Computed values

Compound, System, Theory, Remark, Result
gaseous P2H4⁻, "doublet, anion of: diphosphane", ωB97X-D3(BJ), the ion is at best metastable, ZPE 0.851 eV; smallest harmonic wavenumber 54 cm⁻¹; highest harmonic vibrational frequency 2404 cm⁻¹
gaseous BF2I⁻, "doublet, anion of: difluoroiodoborane", ωB97X-D3(BJ), -, ZPE 0.216 eV
gaseous Ga(OEt)2⁺, "singlet, cation of: diethoxogallium", ωB97X-D3(BJ), -, ZPE 3.841 eV
gaseous BH3(CO)⁻, "doublet, anion of: carbonyltrihydridoboron", ωB97X-D3(BJ), -, ZPE 0.935 eV; smallest harmonic wavenumber 75 cm⁻¹; highest harmonic vibrational frequency 2368 cm⁻¹
gaseous InMe(OAc)⁻, "singlet, anion of: (acetato)(methyl)indium", ωB97X-D3(BJ), -, ZPE 2.291 eV
gaseous HfCpMe3, name: (cyclopentadienyl)trimethylhafnium, ωB97X-D3(BJ), -, ZPE 5.104 eV
gaseous Mo(NMe2)⁻, "quintet, anion of: (dimethylamido)molybdenum", ωB97X-D3(BJ), -, ZPE 2.169 eV
gaseous CoF(CO)3⁻, "doublet, anion of: tricarbonylfluorocobalt", ωB97X-D3(BJ), -, ZPE 0.664 eV; smallest harmonic wavenumber 52 cm⁻¹; highest harmonic vibrational frequency 2095 cm⁻¹